Calculated properties

r2SCAN run on AlZnAg2Mg [P3m1, #156] finished: real permittivity ε′ at 633 nm = 8.2, imaginary permittivity ε″ at 633 nm = 16
r2SCAN run on γ-MoC [P-6m2] finished: real permittivity ε′ at 633 nm = 21, imaginary permittivity ε″ at 633 nm = 15
r2SCAN run on YMo2SiC [Cmcm] finished: real permittivity ε′ at 633 nm = 0.82, imaginary permittivity ε″ at 633 nm = 21
r2SCAN run on Ag3PdSr [P21/m, #11] finished: real permittivity ε′ at 633 nm = -9.0, imaginary permittivity ε″ at 633 nm = 9.0